Calculated properties

PBEsol predicts that NaLi2MoO3F3 (R3, #146) has a bulk modulus of 54 GPa.

r²SCAN predicts that NbV4Fe5 (P4/mmm, #123) (remark: doubtful) has a density of states within about 0.2 eV of the Fermi level of 0.809 states/eV per atom, a spin polarisation near the Fermi level of 22.33 %, a shear modulus (Hill average) of 82.26 GPa, a Young's modulus (Hill average) of 201.6 GPa, an elastic constant C11 of 229.7 GPa and an elastic constant C12 of 60.12 GPa.

r²SCAN gives a neutral Mg vacancy in Mg2VRh5B2 (P4/mbm) (40-atom cell, from the pure elements) a defect formation energy of 2.88 eV.

LDA predicts that the (010) surface of InAl3AsSb3 (Cm) (8.7 Å film) has an electron affinity of 4.18 eV.

HSE06 predicts that substitutional silicon on the aluminum site (site 4 of 4) in Ga4Al4P7As (R3m, #160) (substituted fraction x = 1/12) (remark: doubtful) has a net spin moment of the cell of 0.500 μB and a largest spin moment on one atom of 0.029 μB.

PBEsol predicts that substitutional indium on the aluminum site (8-fold site) in TiIr2RhAl4 (R-3m, #166) (substituted fraction x = 1/16) (remark: not the ground state) has a substitution energy of 1.63 eV.

r2SCAN+rVV10 predicts that MgCoAs (110) (Pnma, #62) (6.7 Å thick film) (remark: doubtful) has a net moment of 0.25 μB per atom.

PBEsol gives PdNi3 (10-10) (R-3m, #166) (3.7 Å thick film) a net moment of 0.66 μB per atom.

SCAN+rVV10 predicts that a neutral fluorine vacancy defect (site 2 of 2) in post-perovskite NaZnF3 (periodic cell with 30 atoms) has a computed widest gap near the Fermi level of 2.931 eV and a computed gap between filled and empty levels of 0.411 eV.

r2SCAN+SOC gives NbCuAl (110) (I4mm, #107) (12.2 Å thick film) a surface energy of 1.96 J/m².

TM gives substitutional silicon on the carbon site in Sc2C (P-3m1, #164) (substituted fraction x = 1/9) a density of states within about 0.4 eV of the Fermi level of 0.827 states/eV per atom.

HISS gives Co3Al (110) (Fm-3m, #225) (5.9 Å thick film) (remark: doubtful: the cells may be in different spin or electronic states, so their differences needn't come from the stated change) a density of states within about 0.2 eV of the Fermi level of 0.236 states/eV per atom, a spin polarisation near the Fermi level of 30.10 % and a largest spin moment on one atom of 2.138 μB.

SCAN gives a neutral chromium-on-vanadium antisite defect in V2Cr3 (I4/mmm, #139) (supercell size: 25 atoms, chemical potential limit: V-rich) (remark: doubtful: it includes the strain energy of another functional's geometry) a defect formation energy of 0.34 eV.

r²SCAN gives RuPtP (110) (F-43m, #216) (15.7 Å thick film) (remark: doubtful) a density of states within about 0.2 eV of the Fermi level of 0.469 states/eV per atom.

SevenNet-0+D3(BJ) (machine-learned potential) predicts that a neutral chlorine vacancy defect in Cs2RuCl2Br4 (I4/mmm, #139) (pure-element reservoirs, 36-atom supercell) (remark: doubtful: it relaxed to a cell whose proportions differ from the given one's by over 8%) has a defect formation energy of 1.34 eV.

BEEF-vdW gives Sn2ReWS6Se2 (Cm, #8) an energy of formation of -0.24 eV per atom.